Computed values

1. Si4BC4P (R3m), (11-20) surface: r²SCAN specific surface energy 2.74 J m-2
2. (010) yttrium monoaluminate perovskite surface: r²SCAN specific surface energy 1.68 J m-2
3. (1-11) Hg10GeTcSe4S8 surface (P1): r²SCAN+rVV10 (remark: perhaps lowered by a distortion) specific surface energy 0.29 J m-2
4. MgZn2Be3S6 (Pc), (110) surface: r²SCAN specific surface energy 0.52 J m-2
5. (31-1) Hg4Ti6Ta4O25 surface (P2): r²SCAN+U specific surface energy 0.89 J m-2
6. (110) MgPt2Sn3 surface (I-42d): PBEsol specific surface energy 0.94 J m-2
7. V2Re (I4/mmm), (211) surface: LDA specific surface energy 3.91 J m-2
8. (110) ordered Mg0.5Zn0.5S surface (Pna2_1): r²SCAN specific surface energy 0.54 J m-2
9. Zn2AlSiPSe4 (C222), (041) surface: r²SCAN specific surface energy 0.63 J m-2
10. (101) Ag2ZnTiS4 surface (I-4): r²SCAN (remark: may be polar) specific surface energy 0.42 J m-2
11. (0001) TaPd3 surface (P6_3/mmc): r²SCAN specific surface energy 1.83 J m-2
12. (10-14) NaNbN2 surface (R-3m): r²SCAN specific surface energy 0.74 J m-2
13. (311) ordered In0.5Al0.5F3 surface (Fm-3m): r²SCAN specific surface energy 0.92 J m-2
14. (221) ordered CoGe0.25Si1.75 surface (P-43m), non-spin-polarized: r²SCAN specific surface energy 1.73 J m-2
15. (301) LiSiB surface (Pnma): r²SCAN specific surface energy 0.94 J m-2
16. (221) Pt2Ga3Ge surface (Pn-3m): r²SCAN specific surface energy 1.03 J m-2
17. (141) Sr2PtO3 surface (Imm2): r²SCAN+rVV10 (remark: may be polar) specific surface energy 1.20 J m-2
18. (131) TaW2Co2NiB3 surface (Amm2): r²SCAN specific surface energy 3.03 J m-2
19. (110) PtZn3 surface (I4/mmm): r²SCAN specific surface energy 1.36 J m-2
20. (11-20) cobalt monoselenide surface (R3m), non-spin-polarized: PBEsol specific surface energy 0.53 J m-2
21. (001) SrPbS2 surface (P4/mmm): r²SCAN+rVV10 specific surface energy 0.50 J m-2
22. TaRu3 (Pm-3m), (211) surface: r²SCAN specific surface energy 2.91 J m-2
23. (113) copper dinitrate surface (P4_12_12): r²SCAN+U+rVV10 specific surface energy 0.14 J m-2
24. (111) Ca4AgZn3 surface (Pmm2): r²SCAN specific surface energy 0.69 J m-2
25. PtRuP8F24 (C2), (101) surface: r²SCAN+rVV10 (remark: perhaps lowered by a distortion) specific surface energy 0.09 J m-2
26. (10-14) InSbSe surface (P3m1): r²SCAN+rVV10 specific surface energy 0.55 J m-2
27. (11-1) TiNb2Co2NiSi3 surface (P2_1/c), non-spin-polarized: r²SCAN specific surface energy 2.76 J m-2
28. LiPt2Be (Fm-3m), (331) surface: PBEsol specific surface energy 2.06 J m-2
29. Fe2NiAl3 (Pmmm), (110) surface: r²SCAN specific surface energy 1.88 J m-2
30. BaFeO3 (I4/mmm), (111) surface: r²SCAN specific surface energy 0.82 J m-2
31. (113) RhPt5Cu2Al2 surface (Amm2): r²SCAN specific surface energy 1.93 J m-2
32. (100) Al4GeO8 surface (F-43m): r²SCAN specific surface energy 0.52 J m-2